| compound | case | method | remark | quadrupole coupling C_Q of ⁷¹Ga [MHz] |
|---|---|---|---|---|
| amorphous GaZnO_x (Ga/Zn = 1/5) | Ga atom (bonded to 4 O; 3.93 Å from the defect) at an O vacancy holding one H (charge +1; as H on metal; the missing O was bonded to 2 Ga and 1 Zn; nearest metals Ga at 1.7 Å, Zn at 1.8 Å, Ga at 3.0 Å, Zn at 3.5 Å and Zn at 3.5 Å) | HSE06 on r2SCAN geometries | such values missed their lab check; a learned potential made the glass; includes a lasting rearrangement of the glass | 18.1 |